Calculated properties

compound; symmetry; case; method; remark; result
adsorbed Cl₂ on bare Rh(111); -; coverage 1.01 per nm², reacted: split into 2 × Cl (on Rh), 1 Cl-Cl bond opened; rev-vdW-DF2; -; shortest Cl-Rh bond length between adsorbate and surface 2.42 Å
indium vacancy with incorporated hydrogen near the interface between amorphous HfO₂ and the amorphous In₂O₃ beneath it; -; within non-crystalline In₂O₃, 3.0 Å from interface no. 1; TASK; "one site in one model; the glass itself may hold the carrier; includes a wider rearrangement of the stack; the same calculation in HSE06 missed its lab check"; "Fermi level above the amorphous In₂O₃ VBM at which charge states +4 and -1 have equal formation energy 0.10 eV; Fermi level above the amorphous In₂O₃ VBM at which charge states -1 and -2 have equal formation energy 0.62 eV"
Pca2₁ HfO₂ with La on 6.25% and Ta on 6.25% of the cation sites; -; (001) film, +2% biaxial strain, one Hf₂₈La₂Ta₂O₆₄ SQS; r2SCAN+rVV10; -; "volume per cation 34.72 Å^3; mean polar shift of the anions from ideal fluorite positions 0.254 Å; average in-plane stress (positive = tensile, negative = compressive) 7.9 GPa"
hydroxylated monoclinic ZrO₂(-111) surface (4.5 bridging OH/nm²); -; "O atom (in C2F3O2; bonded to C; accepting 2 H bonds from O) of reacted CF3COOH (split into C2F3O2 (on Zr) and H (on O)), adsorbate coverage of 0.75 per nm²"; r2SCAN ΔSCF on r2SCAN+rVV10 geometries; "not checked against measurements; other products may be lower"; "O 1s binding energy shift relative to O bonded to C in gas-phase CF₃COOH -2.35 eV; initial-state part of BE(O 1s) − BE(1s of C-bonded O in CF₃COOH gas) -0.56 eV; O 1s core-level shift minus its initial-state part, relative to O bonded to C in gas-phase CF₃COOH -1.79 eV"
one layer of pseudomorphic Cu on Mo(110); -; -; RPBE; the added element's arrangement is assumed; electron work function 4.14 eV
clean ruthenium (0001) surface; -; "reaction [C3H7O]* + HfCl4 → Cl* + [C3H7O]HfCl3* at a full inhibitor layer of isopropanol (bound by iPrOH → C3H7O* + ½ H2; 3.8 per nm²), less one molecule per cell,, slab cell with a surface area of 1.57 nm²"; r2SCAN+rVV10; an unconfirmed saddle; "Bader charge of the reacting Ru atom at the transition state 0.08 e; Bader charge of the reacting O atom at the transition state -1.19 e; Bader charge of the reacting Hf atom at the transition state 2.23 e; Bader charge of the reacting Cl atom at the transition state -0.58 e"
o-HfO₂ (Pca2₁, polar); -; coherent (nucleation-free) switching via the tetragonal phase, (011) film, -1% biaxial strain; HSE06 on r2SCAN+rVV10 geometries; not checked against measurements; polarisation switching barrier 75.4 meV per formula unit
wurtzite GaN with In on 4.17% of the cation sites; -; stress-free, one quasi-random Ga46In2N48 cell; DFT-r2SCAN; not checked against measurements; longitudinal wave velocity along the c axis at constant electric displacement 8.00 km/s
a-SiO₂ with an OH site density of 4.1 sites/nm²; -; "reaction O-H* + Mo(C6H6)2 → O-Mo(C6H6)(C6H6·H)* at a full inhibitor layer of bis(dimethylamino)dimethylsilane (bound by SiMe2(NMe2)2 + H* → SiC4H12N* + C2H7N; 2.1 per nm²), 1.45 nm² supercell, gas pressure 10 Pa"; transition-state theory on ωB97M-V//r2SCAN+rVV10; "not checked against measurements; one patch of a glass that a learned potential made; the slab has a lower form; with estimated vibrations"; log10 of the rate constant from the adsorbed state in s⁻¹ at 250 °C -13.1
the gas-phase dissociative electron attachment e⁻ + TaO(OH)2 → Ta(OH)2⁻ + O; -; -; r2SCAN-D4//ωB97X-D3(BJ); not checked against measurements; thermodynamic threshold energy at 0 K 7.79 eV
wurtzite ZnO; P63mc; Mg on Zn's site next to a vacancy of Zn, charge +1, spin 3/2, about Cs symmetry, nucleus: Zn with 4 O at 1.94 to 2.01 Å, 3.97 Å from the atom with the most spin, mean of 2 alike; PBEsol on HSE06 geometries; -; "⁶⁷Zn quadrupolar coupling constant CQ 11.5 MHz; atomic spin population (Voronoi partitioning) 0.017 electrons"
4H-SiC; P63mc; Hg on Si's site, on the hexagonal site of Si, net spin 1 μB at charge -1 and 0 μB at charge -2; DD-r2SCAN; such barriers missed their lab check, and real ones can be far lower; "electron capture barrier Eb (classical, CCD, initial charge state q = -1) 1.48 eV; Marcus barrier for conduction-band electron capture by the -1 charge state 1.78 eV; nonradiative hole capture barrier in the Marcus approximation, charge state -2 before capture 1.65 eV"